Calculated properties

When Ca<sub>3</sub>AuSn<sub>3</sub>Ge<sub>2</sub> in P-62m, #189 is calculated with r2SCAN, the absorption of a small sphere in water (400 to 700 nm) is 14 μm²/μm³ and the absorption of a small sphere in water (700 to 1350 nm) is 6.0 μm²/μm³.
We ran r2SCAN on Pd<sub>7</sub>In<sub>3</sub> in C2/m, #12 and found that its absorption of a small sphere in water (400 to 700 nm) is 20 μm²/μm³ and its absorption of a small sphere in water (700 to 1350 nm) is 4.2 μm²/μm³.
When SrPd<sub>2</sub>Zn<sub>3</sub> in Cmcm, #63 is calculated with r2SCAN, the absorption of a small sphere in water (400 to 700 nm) is 25 μm²/μm³ and the absorption of a small sphere in water (700 to 1350 nm) is 4.7 μm²/μm³.
We ran r2SCAN on Ti<sub>2</sub>NbZn<sub>2</sub> in P-1, #2 and found that its absorption of a small sphere in water (400 to 700 nm) is 12 μm²/μm³ and its absorption of a small sphere in water (700 to 1350 nm) is 4.6 μm²/μm³.
When ScRhP in P2<sub>1</sub>/m, #11 is calculated with r2SCAN, the absorption of a small sphere in water (400 to 700 nm) is 11 μm²/μm³ and the absorption of a small sphere in water (700 to 1350 nm) is 5.7 μm²/μm³.
When GdNi4B in P6/mmm is calculated with r2SCAN, the absorption of a small sphere in water (400 to 700 nm) is 16 μm²/μm³ and the absorption of a small sphere in water (700 to 1350 nm) is 4.4 μm²/μm³.
We ran r2SCAN on RhPtGe<sub>4</sub> in C2/c, #15 and found that its absorption of a small sphere in water (400 to 700 nm) is 12 μm²/μm³ and its absorption of a small sphere in water (700 to 1350 nm) is 5.0 μm²/μm³.
When Zr<sub>2</sub>BiP in P6<sub>3</sub>/mmc, #194 is calculated with r2SCAN, the absorption of a small sphere in water (400 to 700 nm) is 12 μm²/μm³ and the absorption of a small sphere in water (700 to 1350 nm) is 5.5 μm²/μm³.
When Mg<sub>6</sub>Zn<sub>2</sub>Sn in Immm, #71 is calculated with r2SCAN, the absorption of a small sphere in water (400 to 700 nm) is 8.2 μm²/μm³ and the absorption of a small sphere in water (700 to 1350 nm) is 2.3 μm²/μm³.
We ran r2SCAN on ScPd<sub>6</sub>Cu in Fm-3m, #225 and found that its absorption of a small sphere in water (400 to 700 nm) is 15 μm²/μm³ and its absorption of a small sphere in water (700 to 1350 nm) is 5.6 μm²/μm³.
When VWMoRu in F-43m, #216 is calculated with r2SCAN, the absorption of a small sphere in water (400 to 700 nm) is 7.5 μm²/μm³ and the absorption of a small sphere in water (700 to 1350 nm) is 3.5 μm²/μm³.
We ran r2SCAN on Ba<sub>2</sub>PdPt<sub>4</sub>Ge<sub>3</sub> in P-4m2, #115 and found that its absorption of a small sphere in water (400 to 700 nm) is 24 μm²/μm³ and its absorption of a small sphere in water (700 to 1350 nm) is 7.0 μm²/μm³.
When Ag4TeSe in Amm2 is calculated with r2SCAN, the absorption of a small sphere in water (400 to 700 nm) is 9.7 μm²/μm³ and the absorption of a small sphere in water (700 to 1350 nm) is 4.1 μm²/μm³.
We ran r²SCAN+rVV10 on ordered AuTe0.5S0.5 in #8 and found that its absorption of a small sphere in water (400 to 700 nm) is 15 μm²/μm³ and its absorption of a small sphere in water (700 to 1350 nm) is 1.8 μm²/μm³.
We ran r2SCAN on BaCaAu<sub>2</sub>Ga<sub>2</sub> in P-3m1, #164 and found that its absorption of a small sphere in water (400 to 700 nm) is 34 μm²/μm³ and its absorption of a small sphere in water (700 to 1350 nm) is 5.4 μm²/μm³.
When ScTaPd<sub>14</sub> in P4/mmm, #123 is calculated with r2SCAN, the absorption of a small sphere in water (400 to 700 nm) is 12 μm²/μm³ and the absorption of a small sphere in water (700 to 1350 nm) is 4.7 μm²/μm³.
We ran r2SCAN on Sr2Mg12Ag5 in R-3m and found that its absorption of a small sphere in water (400 to 700 nm) is 19 μm²/μm³ and its absorption of a small sphere in water (700 to 1350 nm) is 2.7 μm²/μm³.
We ran r2SCAN on La2RuAu in Amm2 and found that its absorption of a small sphere in water (400 to 700 nm) is 16 μm²/μm³ and its absorption of a small sphere in water (700 to 1350 nm) is 4.9 μm²/μm³.
We ran r2SCAN on ScMg2CSb in P4/mmm and found that its absorption of a small sphere in water (400 to 700 nm) is 11 μm²/μm³ and its absorption of a small sphere in water (700 to 1350 nm) is 3.3 μm²/μm³.
When Sr2MgAg3In4 in P-4m2 is calculated with r2SCAN, the absorption of a small sphere in water (400 to 700 nm) is 31 μm²/μm³ and the absorption of a small sphere in water (700 to 1350 nm) is 4.1 μm²/μm³.
When Zr4Ti in Ibam is calculated with r2SCAN, the absorption of a small sphere in water (400 to 700 nm) is 12 μm²/μm³ and the absorption of a small sphere in water (700 to 1350 nm) is 4.0 μm²/μm³.
We ran r2SCAN on CrMnFe2 in Immm and found that its absorption of a small sphere in water (400 to 700 nm) is 10 μm²/μm³ and its absorption of a small sphere in water (700 to 1350 nm) is 3.4 μm²/μm³.
When ScFePd6 in P4/mmm is calculated with r2SCAN, the absorption of a small sphere in water (400 to 700 nm) is 10 μm²/μm³ and the absorption of a small sphere in water (700 to 1350 nm) is 4.4 μm²/μm³.
When HfTe<sub>2</sub> (hafnium(IV) telluride) in P6<sub>3</sub>mc, #186 is calculated with r²SCAN+rVV10, the absorption of a small sphere in water (400 to 700 nm) is 19 μm²/μm³ and the absorption of a small sphere in water (700 to 1350 nm) is 2.3 μm²/μm³.
When ordered SnTe<sub>0.5</sub>Se<sub>1.5</sub> in Pmn2<sub>1</sub>, #31 is calculated with r²SCAN+rVV10, the absorption of a small sphere in water (400 to 700 nm) is 8.8 μm²/μm³ and the absorption of a small sphere in water (700 to 1350 nm) is 1.7 μm²/μm³.
We ran r2SCAN on Ca<sub>2</sub>AgZn in P4/mmm, #123 and found that its absorption of a small sphere in water (400 to 700 nm) is 39 μm²/μm³ and its absorption of a small sphere in water (700 to 1350 nm) is 5.8 μm²/μm³.
When VFe<sub>2</sub>Zn in P4/mmm, #123 is calculated with r2SCAN, the absorption of a small sphere in water (400 to 700 nm) is 11 μm²/μm³ and the absorption of a small sphere in water (700 to 1350 nm) is 3.0 μm²/μm³.
When EuRhAl<sub>4</sub>Si<sub>2</sub> in P4/mmm, #123 is calculated with r2SCAN, the absorption of a small sphere in water (400 to 700 nm) is 13 μm²/μm³ and the absorption of a small sphere in water (700 to 1350 nm) is 5.1 μm²/μm³.
We ran r2SCAN on CuGe<sub>2</sub>SiP<sub>4</sub> in I-42m, #121 and found that its absorption of a small sphere in water (400 to 700 nm) is 7.7 μm²/μm³ and its absorption of a small sphere in water (700 to 1350 nm) is 11 μm²/μm³.
When Hf<sub>2</sub>CuAs<sub>3</sub> in P-4m2, #115 is calculated with r2SCAN, the absorption of a small sphere in water (400 to 700 nm) is 16 μm²/μm³ and the absorption of a small sphere in water (700 to 1350 nm) is 5.7 μm²/μm³.
When La<sub>2</sub>Sb in I4/mmm, #139 is calculated with r²SCAN+rVV10, the absorption of a small sphere in water (400 to 700 nm) is 18 μm²/μm³ and the absorption of a small sphere in water (700 to 1350 nm) is 7.5 μm²/μm³.
We ran r²SCAN+rVV10 on La2GeS in I41/amd and found that its absorption of a small sphere in water (400 to 700 nm) is 17 μm²/μm³ and its absorption of a small sphere in water (700 to 1350 nm) is 8.2 μm²/μm³.